AM05 gives Cd3V (space group Pm-3m, cubic) (remark: not the ground state) a D(E) averaged from about 0.2 eV below to about 0.2 eV above EF of 1.023 states/eV per atom, an average electron speed at the Fermi level of 2.940 10⁵ m/s, a spin polarisation near the Fermi level of 26.81 % and a largest local spin magnetic moment μ_spin of 2.481 Bohr magnetons.
r2SCAN gives PdY (space group Pnma, orthorhombic) a D(E) averaged from about 0.2 eV below to about 0.2 eV above EF of 0.621 states/eV per atom.
SCAN gives MoAs2 (molybdenum diarsenide) (space group Cmc2_1, orthorhombic) (biaxial ε∥ = -1%, (001) plane) a D(E) averaged from about 0.2 eV below to about 0.2 eV above EF of 0.158 states/eV per atom.
PBEsol predicts that TiCu2AgSe4 (space group I-42m, tetragonal) (with the lattice vectors of AgCu2SnSe4) has a D(E) averaged from about 0.2 eV below to about 0.2 eV above EF of 0.808 states/eV per atom.
PBEsol gives Cu3Mo (space group Pm-3n, cubic) a D(E) averaged from about 0.2 eV below to about 0.2 eV above EF of 0.724 states/eV per atom, a spin polarisation near the Fermi level of -19.00 %, a largest local spin magnetic moment μ_spin of 1.757 Bohr magnetons and an energy relative to the Pmmn phase of 226.9 meV per atom.
r2SCAN+rVV10 gives Mo3S5Te (space group P3m1, trigonal) a D(E) averaged from about 0.2 eV below to about 0.2 eV above EF of 0.346 states/eV per atom.
PBEsol gives AlNb5C2 (space group P-6m2, hexagonal) a D(E) averaged from about 0.2 eV below to about 0.2 eV above EF of 0.592 states/eV per atom.
LAK gives MgRuCuZn (space group Pmmm) (+1.2% biaxial strain in the (001) plane) a D(E) averaged from about 0.2 eV below to about 0.2 eV above EF of 0.417 states/eV per atom and an average electron speed at the Fermi level of 4.551 10⁵ m/s.
r2SCAN predicts that Ga3Sc5 (space group P4/mmm, tetragonal) has a D(E) averaged from about 0.2 eV below to about 0.2 eV above EF of 0.769 states/eV per atom.
MGGAC predicts that Ag2InBi3 (space group Amm2) (+1.5% biaxial strain in the (001) plane, other dimensions held) has a D(E) averaged from about 0.2 eV below to about 0.2 eV above EF of 0.409 states/eV per atom.
PBEsol gives BiScS2 (space group C2/c, monoclinic) a D(E) averaged from about 0.2 eV below to about 0.2 eV above EF of 0.134 states/eV per atom.
HISS+SOC predicts that Ta5Sb (space group Cmmm) has a D(E) averaged from about 0.2 eV below to about 0.2 eV above EF of 0.550 states/eV per atom.